Formula  Symmetry  Method  ρ [g cm⁻³]  E_hull (compound itself excluded from the hull) [meV atom⁻¹]  Cohesive energy per atom [eV per atom]
trigonal CoFeRbH6  P3m1, no. 156  r2SCAN meta-GGA  2.40  113  2.71